Crystal	Symmetry	System	Functional	Remark	Defect formation energy [eV]
Co7NiB8	No. 6	neutral boron monovacancy (V_B) (site 3 of 8), 32-atom cell, from the pure elements	HSE06	doubtful: it includes the strain energy of another functional's geometry	1.4